Calculated properties

compound; space group; functional; remark; formation energy referenced to the P-3m1 phases of SrZn2Sb2 and SrZn2As2 [meV atom⁻¹]
Sr3Zn6Sb2As4; #12; rSCAN; doubtful: it includes the strain energy of another functional's geometry; 13.02